Simulation summary

- zinc-blende GaP: GGA-PBEsol Voigt-Reuss-Hill Poisson ratio ν_VRH 0.239, v_L (polycrystal) 6.125 km/s, polycrystalline shear wave velocity 3.587 km/s, θ_D from the mean sound velocity 435.6 K [experimental value: Poisson's ratio 0.31 (single crystal), longitudinal speed of sound 6.33 km/s, transverse speed of sound 3.75 km/s, Debye temperature 445 K (zincblende)]